{"formula": "Co2PtNi2", "case": "(001) film, about 8 Å thick ({110} on the underlying tetragonal axes), with Pd for the outermost Co", "xc": "DFT-PBEsol", "magnetic moment [μB/atom]": 0.76}
{"formula": "Cu3Ti4O12", "sg": "No. 204", "case": "V(Cu)× defect, supercell size: 38 atoms", "xc": "OFR2", "density of states within about 0.4 eV of the Fermi level [states/eV per atom]": 0.471}
{"formula": "SnNiSb", "sg": "No. 31", "case": "(110)-oriented surface, 8.7 Å thin film", "xc": "DFT (LDA)", "density of states within about 0.2 eV of the Fermi level [states/eV per atom]": 0.471}
{"formula": "Zr2Ti3Ni2", "sg": "C2/m", "case": "(010) surface, 9.7 Å film", "xc": "DFT-r2SCAN", "surface energy [J/m2]": 2.10}
{"formula": "SiGe", "sg": "P-6m2", "case": "As substituting for Ge (site 1 of 3), 1 in 24", "xc": "N12", "remark": "doubtful: it includes the strain energy of another functional's geometry", "substitution energy [eV]": 0.40}
{"formula": "Zr4RhCo", "sg": "I422", "xc": "DFT-r2SCAN", "density of states within about 0.4 eV of the Fermi level [states/eV per atom]": 1.120}
{"formula": "Ti2HfSb", "case": "(001) surface slab, ~8 Å thick, indexed on the ordered crystal's axes", "xc": "HISS", "calculated band gap [eV]": 0.00}
{"formula": "Al5P4Sb", "sg": "No. 82", "case": "(100)-oriented surface, 8.8 Å thin film", "xc": "HISS+SOC", "calculated band gap [eV]": 0.68}